| Formula | Space group | System | Theory | Remark | Result |
|---|---|---|---|---|---|
| YSi2 | P6/mmm | Sb substituting for Y, 1 in 8 | LDA | doubtful: it includes the strain energy of another functional's geometry | substitution energy 4.18 eV |
| TaW3Se5Te3 | P3m1 | phosphorus replacing selenium (site 1 of 5), 1 in every 15 substituted | PET-OMAD-S (machine-learned potential) | doubtful: it includes the strain energy of another functional's geometry | substitution energy 0.84 eV |
| Ca3Cu4Ga4 | I-43m | zinc replacing copper, 1 in every 16 substituted | r2SCAN+SOC | - | DOS within ~0.4 eV of EF 0.406 states/eV per atom |
| 4Hc-tantalum diselenide | P6_3mc | carbon replacing selenium (site 1 of 4), 1 in every 24 substituted | r2SCAN+SOC | - | DOS within ~0.4 eV of EF 0.550 states/eV per atom |
| Nb11W | Immm | neutral Nb vacancy (site 4 of 5), 36-atom cell | r²SCAN | - | mean outward relaxation of the nearest neighbours around the defect -0.112 Å; maximum atomic displacement in the host lattice 0.144 Å |
| Cd3Se2Te (010) | Cc | t_film = 3.8 Å | HSE06 | - | calculated direct gap Eg,dir 2.538 eV |
| PdNiF6 (11-20) | R-3 | t_film = 9.8 Å | r2SCAN+rVV10 | - | maximum site-projected spin moment 1.698 Bohr magnetons |
| 1T-palladium ditelluride | - | iridium replacing palladium, Ir doping level: 16.7% | r2SCAN+SOC | - | DOS within ~0.4 eV of EF 0.417 states/eV per atom |